Simulation summary

We ran GGA-PBEsol on the (100) face of LaRhPdIn2 (P4/nmm, tetragonal) (9.1-Å-thick slab) and found that its surface energy is 0.92 J/m2.

We ran LDA on the (100) face of YRh2Zn4 (P42/mnm, tetragonal) (14.7-Å-thick slab) (remark: doubtful: it includes the strain energy of another functional's geometry) and found that its surface energy is 2.21 J/m2.